DFT results

Formula & Symmetry & Theory & Result \\
\hline
Sr3Zn4 & Immm, orthorhombic & DFT-r2SCAN & V/N 28.8 Å³/atom \\
CaNiIrGe2 & I-4m2, tetragonal & DFT-r2SCAN & Ni atomic magnetic moment μ(Ni) 0.36 Bohr magnetons; Ir atomic magnetic moment μ(Ir) 0.12 Bohr magnetons \\